[PET-MAD-S 1.6 (machine-learned potential)] rock-salt PbSe (Fm-3m), (001) surface, 9.3 Å film: surface energy σ = 0.31 J/m^2